r2SCAN+rVV10//rev-vdW-DF2 gives MoCl5 adsorbed on Mo(321) precovered with 5.4 Al per nm² (1.11 nm² cell) (remark: the same calculation in rev-vdW-DF2 missed its lab check on clean surfaces; it may split as it lands; an adsorbed state may be short-lived; the clean surface was searched harder than the layer) a ΔE$_{ads}$ relative to the clean surface (positive = weaker adsorption) of 2.49 eV. LAK on r2SCAN geometries gives an O atom (bonded to 1 In and 2 Ga; 3.76 Å from the defect) at interstitial H (charge -1; as a hydroxyl; nearest metals Zn at 2.2 Å, In at 2.4 Å, In at 2.6 Å, In at 2.8 Å and Ga at 3.3 Å) in amorphous In-Ga-Zn oxide (In:Ga:Zn = 2:3:1) (remark: such values missed their lab check; a learned potential made the glass; metals trap two of the electrons, and in HSE06 such forms are almost never as stable as charge +1) a C_Q (e²qQ/h) of ¹⁷O of 4.64 MHz. DD-PBE0 on HSE06 geometries gives the B$_{Mg}$-B$_{Mg}$ associate in Mg1 O1 (space group Fm-3m) (charge -1, spin 1/2, about C2v symmetry, nucleus: O with 5 Mg at 1.91 to 2.06 Å, 2.54 Å from the atom with the most spin, mean of 2 alike) a ¹⁷O A$_{iso}$ of -105 MHz, a uniaxial hyperfine constant b of the oxygen-17 nucleus (A∥ = a + 2b) of -12.2 MHz, a ¹⁷O quadrupole coupling constant of 2.29 MHz and a spin density integrated over the atom's Voronoi cell of 0.081 electrons. DD-PBE0 on HSE06 geometries predicts that Cu$_{Ge}$ in diamond-cubic Ge (space group Fd-3m) (at the measured lattice, charge 0, spin 1/2, about Cs symmetry, nucleus: Ge with 4 Ge at 2.44 to 2.45 Å, 3.96 Å from the atom with the most spin, mean of 2 alike) (remark: probably depends on the cell's size; sensitive to the k-mesh) has a spin density integrated over the atom's Voronoi cell of 0.014 electrons. r2SCAN gives the C_i-F_Ir defect pair (F off-center) in Ir (space group Fm-3m) (supercell: 108 sites, separation: 4.77 Å, shared host neighbors: none, Ir neighbors: 6 for C, 3 for F) an offset Δr(F) from the lattice site of 0.64 Å. r2SCAN gives a Ga atom (bonded to 4 O; 2.46 Å from the defect) at interstitial H (charge +1; as a hydroxyl; nearest metals Ga at 2.4 Å, Ga at 2.5 Å, Ga at 2.5 Å, Ga at 2.6 Å and Ga at 3.0 Å) in amorphous Ga2O3 (remark: not checked against measurements; a learned potential made the glass; without the cell's charged background, about 0.2 eV higher per unit of positive charge; with the core hole its sign may differ) a Ga 1s XPS binding energy shift (initial-state approximation) referenced to the mean of all Ga sites in the defect-free film of -0.03 eV and an initial-state gallium 1s core-electron binding energy minus that of the same atom without the defect of 0.12 eV. LDA on r2SCAN+rVV10 geometries gives a polar Pca2_1 ZrO$_2$(001) slab between the (110) faces of two tungsten electrodes shorted together (8 cation planes thick, bcc W strained to fit the film, abrupt single-domain model, polarization counted from cubic fluorite, with 1/2 F added for each outermost cation at its top interface, polarized away from the top interface) (remark: not checked against measurements) an out-of-plane electric field E$_{film}$ (negative if opposed to the polarization P) of 3.0 MV/cm. LAK on r2SCAN geometries gives an O atom (bonded to 1 In and 3 Zn; 3.94 Å from the defect) at an O vacancy (charge +2; the missing O was bonded to 2 In, 1 Ga and 1 Zn; nearest metals In at 2.0 Å, Ga at 2.1 Å, In at 2.6 Å, Zn at 2.8 Å and Zn at 3.2 Å) in amorphous indium gallium zinc oxide with an atomic ratio of In:Ga:Zn = 3:1:2 (remark: such values missed their lab check; a learned potential made the glass; includes a lasting rearrangement of the glass; the sign means little, as η is near 1) a C_Q (e²qQ/h) of ¹⁷O of 2.51 MHz.